First-principles data

MoSi2-type PdTi2, (110) in-plane biaxial strain of +1.5%
functional: HSE
remark: without LO-TO splitting
highest zone-center phonon frequency: 319 cm⁻¹

lithium borocarbide (LiBC) (space group P-6m2)
functional: PET-OMAD-S (machine-learned potential)
formation energy: -0.38 eV per atom